r2SCAN gives the 11 O atoms (those within 4 Å of the defect) at interstitial H (charge -1; as H on metal; nearest metals Zn at 1.6 Å, Zn at 1.7 Å, Ga at 3.0 Å, In at 3.1 Å and Zn at 3.1 Å) in low-density a-InGaZnO4 (ρ = 5.24 g/cm³) (remark: not checked against measurements; a learned potential made the glass; usually not the lowest form at this charge; includes a lasting rearrangement of the glass; without the cell's charged background, about 0.2 eV higher per unit of positive charge) an average initial-state O 1s core-level binding energy shift relative to the same atoms in the defect-free structure of -0.08 eV.